anatase titanium dioxide, complex of fluorine incorporated on the oxygen sublattice and nitrogen incorporated on the oxygen sublattice, q = 0 by r2SCAN (remark: such values missed their lab check, which had only other elements) → initial-state Ti 2p core-level binding energy shift relative to the pristine crystal for an atom 1.5 Å from the defect center -0.61 eV, initial-state Ti 2p core-level binding energy shift relative to the pristine crystal for an atom 1.6 Å from the defect center -0.40 eV, initial-state Ti 2p core-level binding energy shift relative to the pristine crystal for an atom 3.1 Å from the defect center -0.39 eV, initial-state Ti 2p core-level binding energy shift relative to the pristine crystal for an atom 3.2 Å from the defect center -0.08 eV